{"compound": "interstitial O near the interfaces of the HfO2/SiO2/Si(110) structure", "system": "interface 1: SiO2/top Si(110) face, depth into amorphous SiO2: 1.1 Å, bonded neighbors: 2 Si (charge 0), 2 Si (charge -2)", "method": "HISS", "remark": "one site in one model; one charge is only metastable; its rebonding leaves an atom further out short of a bond; the defect moves or rebonds away from this site; the same calculation in HSE06 missed its lab check", "E(0/-1) − EV, with EV of Si [eV]": 5.25, "E(0/-2) − EV, with EV of Si [eV]": 3.06}
{"compound": "an N vacancy near the interface of Si3N4 on Si(111)", "system": "2.4 Å into the amorphous Si3N4 from interface 1, at a site bonded to 3 Si", "method": "HISS", "remark": "one site in one model; one charge is only metastable; the defect moves or rebonds away from this site; the same calculation in HSE06 missed its lab check", "E(+1/-1) − EV, with EV of Si [eV]": 1.43, "E(0/-1) − EV, with EV of Si [eV]": -0.03}
{"compound": "O vacancy with added H and Cl near the interface of SiO2 on Si(001) (model 2)", "system": "0.8 Å on the silicon side of interface no. 1", "method": "HSE06", "remark": "one site in one model; one charge is only metastable; this method missed its lab check", "E(+2/0) − EV, with EV of Si [eV]": -0.37, "E(+1/0) − EV, with EV of Si [eV]": -0.96}
{"compound": "Si4O5N2/Si(001) interface", "system": "Si dangling bond (backed by three Si, a model of the Pb1 centre) with As in place of the Si near the interface, 1.1 Å on the silicon side of interface no. 2", "method": "HISS", "remark": "one site in one model; one charge is only metastable; the same calculation in HSE06 missed its lab check", "E(+2/+1) − EV, with EV of Si [eV]": -0.27, "E(+2/0) − EV, with EV of Si [eV]": -0.46, "E(+1/0) − EV, with EV of Si [eV]": -0.65}